DFT results

When MnFe2Co3 (P4/mmm) is calculated with r²SCAN, the 450 nm reflectance is 52 %, the 550 nm reflectance is 53 %, the 633 nm reflectance is 55 % and the 650 nm reflectance is 55 %.

When Ta2S8At (I422) is calculated with r²SCAN+rVV10, the 450 nm reflectance is 38 %, the 550 nm reflectance is 35 %, the 633 nm reflectance is 29 % and the 650 nm reflectance is 28 %.

We ran r²SCAN on monoclinic Ni₃RhAs₈ (P2/m) and found that its 450 nm reflectance is 56 %, its 550 nm reflectance is 54 %, its 633 nm reflectance is 52 % and its 650 nm reflectance is 52 %.

When orthorhombic Ca₃Mg₂Zn₉ (Immm) is calculated with r²SCAN, the 450 nm reflectance is 65 %, the 550 nm reflectance is 69 %, the 633 nm reflectance is 70 % and the 650 nm reflectance is 71 %.

We ran r²SCAN on Mg2PdPt (I4/mmm) and found that its 450 nm reflectance is 55 %, its 550 nm reflectance is 65 %, its 633 nm reflectance is 69 % and its 650 nm reflectance is 70 %.

When LaGe3 (Cmcm) is calculated with r²SCAN, the 450 nm reflectance is 50 %, the 550 nm reflectance is 57 %, the 633 nm reflectance is 59 % and the 650 nm reflectance is 60 %.

We ran r²SCAN on orthorhombic Ni₈SiP₂ (Immm) and found that its 450 nm reflectance is 47 %, its 550 nm reflectance is 56 %, its 633 nm reflectance is 62 % and its 650 nm reflectance is 63 %.

When cubic TaRh₂Cu (Fm3̄m) is calculated with r²SCAN, the 450 nm reflectance is 56 %, the 550 nm reflectance is 48 %, the 633 nm reflectance is 40 % and the 650 nm reflectance is 44 %.

We ran r²SCAN on cubic YbAl₃ (Pm3̄m) and found that its 450 nm reflectance is 66 %, its 550 nm reflectance is 62 %, its 633 nm reflectance is 58 % and its 650 nm reflectance is 57 %.

We ran r²SCAN on MgCo2Ga2 (P4/mbm) and found that its 450 nm reflectance is 48 %, its 550 nm reflectance is 53 %, its 633 nm reflectance is 56 % and its 650 nm reflectance is 56 %.

We ran r²SCAN on Ag5Au2In (Pbam) and found that its 450 nm reflectance is 76 %, its 550 nm reflectance is 80 %, its 633 nm reflectance is 81 % and its 650 nm reflectance is 82 %.

When cubic Ba₂TaNbO₆ (Fm3̄m) is calculated with r²SCAN, the 450 nm reflectance is 4 %, the 550 nm reflectance is 3 %, the 633 nm reflectance is 40 % and the 650 nm reflectance is 49 %.

When cubic LaMgCuAu (F4̄3m) is calculated with r²SCAN, the 450 nm reflectance is 46 %, the 550 nm reflectance is 57 %, the 633 nm reflectance is 62 % and the 650 nm reflectance is 63 %.

We ran r²SCAN on MgRh2Bi (I4/mmm) and found that its 450 nm reflectance is 56 %, its 550 nm reflectance is 53 %, its 633 nm reflectance is 57 % and its 650 nm reflectance is 57 %.

When Rh2ZrSi (Cmcm) is calculated with r²SCAN, the 450 nm reflectance is 51 %, the 550 nm reflectance is 54 %, the 633 nm reflectance is 55 % and the 650 nm reflectance is 55 %.

We ran r²SCAN on orthorhombic Pd₃Ag₂Au₃ (Immm) and found that its 450 nm reflectance is 52 %, its 550 nm reflectance is 56 %, its 633 nm reflectance is 60 % and its 650 nm reflectance is 61 %.